DFT results

| crystal | case | method | remark | result |
|---|---|---|---|---|
| interstitial H at the Σ11 (113)[1-10] symmetric tilt grain boundary in fluorite CoSi2 | 2.13 solute atoms per nm² | r2SCAN + Landauer transport | this method missed its lab check on pure metals' clean boundaries | added area-specific resistance vs. the undoped boundary 0.47 fΩ m²; resistance-area product 2.43 fΩ m²; electron reflection coefficient R (mean) 66.1 %; Landauer conductance per unit area 0.2717 ×10¹⁵ S/m² |
| gas-phase reaction of Ni(dmap)2 with atomic hydrogen to give Ni(CH₃N(CH₃)CH₂C(CH₃)O)(dmap) and H₂ | dmap: 1-dimethylamino-2-propoxide | transition-state theory with Eckart tunneling on PBE0-D3(BJ)//ωB97X-D3(BJ) | not checked against measurements | log₁₀ of the second-order rate constant (cm³ molecule⁻¹ s⁻¹) in the infinite-pressure limit at 100 °C -9.6; log₁₀ of the second-order rate constant (cm³ molecule⁻¹ s⁻¹) in the infinite-pressure limit at 200 °C -9.7; log₁₀ of the second-order rate constant (cm³ molecule⁻¹ s⁻¹) in the infinite-pressure limit at 300 °C -9.7; log₁₀ of the second-order rate constant (cm³ molecule⁻¹ s⁻¹) in the infinite-pressure limit at 400 °C -9.7 |